cubic perovskite barium titanate (+3% (001) biaxial strain) was studied in PBE (remark: doubtful), where its hole eff. mass (directional harmonic avg.) equals 1.233 m_e.

Within PBEsol, Cu₂GaInO₄ [#164] (under 12 GPa) (remark: doubtful) is found to have a hole eff. mass (directional harmonic avg.) of 2.865 m_e.

InAl3Sb2As2 [Amm2] was studied in PBE+D4, where its hole eff. mass (directional harmonic avg.) equals 0.119 m_e, its modulus of rigidity (Hill average) equals 30.95 GPa, its VRH-averaged elastic modulus E equals 78.85 GPa, its Poisson's ratio (Voigt–Reuss–Hill average) equals 0.274 and its hardness (Vickers, empirical estimate) equals 4.673 GPa.

Within PBEsol, HfO₆PbSrTi [#25] is found to have a hole eff. mass (directional harmonic avg.) of 0.548 m_e.